Computed values

| crystal | case | method | remark | result |
|---|---|---|---|---|
| (NH2 + H)/GaN(10-10) at full coverage (one NH2 atop each surface Ga, one H atop each surface N) | band of the symmetric N-H stretch of weakly hydrogen-bonded NH2 bonded to Ga (2 modes per cell) at the reacting site before the step N-H* + SiMe3(NMe2) → N-SiMe3* + HNMe2, 1.0 nm² cell | r²SCAN+rVV10 | - | intensity-weighted centroid of the harmonic frequencies 3394 cm^-1; ω_harm (D in place of H) 2458 cm^-1 |
| hydroxyl-terminated monoclinic HfO2(-111) with 2.3 terminal and 2.3 bridged OH per nm² | band of the symmetric C-H stretch of CH2 bonded to C and Si (one mode per cell) at the reacting site after the step O-H* + Si(nPr)Cl3 → O-Si(nPr)Cl2* + HCl, 1.3 nm² cell | r²SCAN+rVV10 | such values missed their lab check in r2SCAN+rVV10; the product may have lower forms | harmonic frequency 2997 cm^-1; anharmonic wavenumber estimated from a Morse potential 2866 cm^-1; ω_harm (D in place of H) 2178 cm^-1 |
| alpha-cristobalite SiO2 (101) surface carrying 4.9 × 10¹⁴ single silanols/cm² | band of the rock of CH3 bonded to N (mixed with the antisymmetric deformation of CH3 bonded to N; Si-N stretch of N bonded to two C and Si; the highest in wavenumber of 4 such; one mode per cell) at the reacting site after the step Hf-O-H* + SiH(NMe2)3 → Hf-O-SiH(NMe2)2* + HNMe2 (earlier: HfCl4 binds at O-H and loses Cl as HCl, then H2O replaces the grafted group's Cl with OH, releasing HCl (three times)), 1.6 nm² cell | r²SCAN+rVV10 | such values missed their lab check in r2SCAN+rVV10; the product may have lower forms | harmonic frequency 1333 cm^-1; ω_harm (D in place of H) 1266 cm^-1 |
| α-Al2O3(0001) (hydroxylated, bridging OH: 15.3 nm⁻²) | band of the umbrella of CH3 bonded to C (one mode per cell) at the reacting site after the step O-SiMe3* + ZnEt2 → O-ZnEt* + SiMe3Et (earlier: SiMe3(NMe2) binds at O-H and loses NMe2 as HNMe2), 1.4 nm² cell | r²SCAN+rVV10 | such values missed their lab check in r2SCAN+rVV10; the product may have lower forms | harmonic frequency 1380 cm^-1 |